Task: estimate the DFT (r2SCAN) result for F on O's site in amorphous InGaZnO4 of low density (5.53 g/cm³) (at an O site originally bonded to Ga at 1.87 Å, In at 2.11 Å, In at 2.24 Å, In at 2.42 Å) (remark: a learned potential made the glass; not checked against measurements; one site in one model; includes a lasting rearrangement of the glass).
Answer: O-vacancy filling reaction energy vs. ½F₂ (q_empty = 0, q_filled = +1, E_F at CBM, favorable below zero) -4.76 eV and O-vacancy filling reaction energy vs. ½F₂ (q_empty = +2, q_filled = +1, E_F at CBM, favorable below zero) -4.36 eV